First-principles data

r2SCAN+rVV10 predicts that the (110) facet of MnRu4V5 in P4/mmm (8.3-Å-thick slab) has a work function of 4.82 eV.
When bulk B2Cr3 (phase not stated) is measured, the band gap is 0 eV (metallic, no gap). HISS predicts that the (101) facet of B2Cr3 in P4/mbm (8.9-Å-thick slab) has a computed energy gap of 0.00 eV.
HISS gives a neutral Au vacancy defect in Au2La3Mg3Pd in P31m (54-atom supercell) a DOS near E_F (about ±0.4 eV) of 0.704 states/eV per atom.
HSE03 gives the (001) facet of CaLa2Zn in Immm (12.3-Å-thick slab) a DOS near E_F (about ±0.2 eV) of 1.152 states/eV per atom.
DFT (r2SCAN) gives Hf2RhTi3 in R-3m a unit-cell parameter a of 5.545 angstrom and a unit cell dimension c of 12.14 angstrom.
DFT (PBEsol) predicts that Ca2Ni in Pnma has a Θ_D (elastic) of 249.9 K.
rMS-RPBEl predicts that the (110) facet of Cu2HgS2Se2Si in Fmm2 (13.9-Å-thick slab) (remark: doubtful: it includes the strain energy of another functional's geometry) has a surface formation energy of 0.30 J/m².
MS1 gives the (100) facet of CoRh2Sn in I4/mmm (6.0-Å-thick slab) a work function of 4.53 eV.
hybrid DFT (HSE06) predicts that AlAs3In5N3 in P31m has a computed energy gap of 0.00 eV.
DFT (r2SCAN) predicts that the (110) facet of Al5CoCu2Ni2 in P4mm (4.1-Å-thick slab) has a magnetization M of 0.11 μB/atom.
r2SCAN+SOC gives an Al-for-Ti substitution in A15 IrTi3 in Pm-3n (1-in-24 replacement) a substitutional energy of -0.40 eV.
DFT (PBEsol) predicts that a neutral Mn vacancy defect (8-fold site) in Mn3Ti2W in P4/mmm (24-site supercell, all Δμ = 0 relative to the elemental phases) has a formation enthalpy of 2.21 eV.